ZrW4B5 (Cmcm) was studied in r2SCAN meta-GGA, where its bulk modulus equals 317 GPa.
Within r2SCAN meta-GGA, Be3ScN3 (P63/mmc) is found to have a bulk modulus of 215 GPa.
TiV2O4 (P-3m1) was studied in r2SCAN, by a search for non-collinear orders, where its net moment with spins free to turn equals 0.00 μB per formula unit.
Within r2SCAN meta-GGA, Co3Ni20B6 (Fm-3m) is found to have a volume of 9.6 Å³ per atom.
Within r2SCAN meta-GGA, MgNb4Fe5Sb5 (I-4) is found to have an energy of formation of -0.15 eV per atom.
Within r2SCAN meta-GGA, TiNbVIn (F-43m) is found to have a largest atomic moment of 2.31 μB, a magnetisation of 0.17 T and a size of the spin polarisation at Fermi level of 100 %.
Within r2SCAN meta-GGA, Ge2C (P-1) is found to have a density of 4.49 g/cm³, an energy above competing phases of 60 meV/atom, a cohesive energy of 5.06 eV/atom and a states at Fermi level of 0.02 per eV per atom.
Zn3Mo2N4 (P-3m1) was studied in r2SCAN meta-GGA, where its density equals 7.71 g/cm³, its energy above competing phases equals 72 meV/atom and its cohesive energy equals 4.19 eV/atom.
Co2Al2Si (P-3m1) (double counting: fixed, bands: pbesol, kelvin: 600) was studied in PBEsol+DMFT at 600 K with a fixed double counting, paramagnetic, where its paramagnet's gap by DMFT equals 0.0 eV, its mass enhancement by DMFT equals 1.28, its electronic heat capacity coefficient γ by DMFT, per formula unit equals 9.0 mJ/(mol K²), its paramagnet's largest lasting local moment along one axis by DMFT equals 0.11 μB and its largest instantaneous local moment along one axis by DMFT equals 1.31 μB.
Within r2SCAN meta-GGA, ScVRh2 (Fm-3m) is found to have a largest atomic moment of 1.80 μB, a magnetisation of 0.00 T, a size of the spin polarisation at Fermi level of 0.00 % and a lead of parallel spins over the best other order of -32 meV per magnetic atom.
Within r2SCAN meta-GGA, Cs3Ag3Bi2(0001) (R-3m) is found to have a surface energy of 0.16 J/m².
MnFe4N5 (Imm2) was studied in r2SCAN meta-GGA, where its energy of formation equals -0.21 eV per atom.
Within r2SCAN meta-GGA, Zr3Mo5N3 (P4/mmm) is found to have a density of 8.69 g/cm³, a cohesive energy of 6.47 eV/atom and a states at Fermi level of 0.36 per eV per atom.
Within r2SCAN meta-GGA, LaIn3O6 (P21/c) is found to have a volume of 13.8 Å³ per atom.
Within r2SCAN meta-GGA, ZnP2S6 (I-42d) is found to have an energy of formation of -0.38 eV per atom.
Within HSE06 hybrid DFT, LuBi3O6 (R-3) is found to have a Young's modulus in HSE06 of 87 GPa, a shear modulus of 35.5 GPa and a bulk modulus in HSE06 of 54 GPa.